DFT results

Nb3Ga2/InAlAs2(001) by r2SCAN meta-GGA -> interfacial energy γ 0.64 J m⁻²
IrGa on diamond(001) by r2SCAN meta-GGA -> interfacial energy γ 3.68 J m⁻²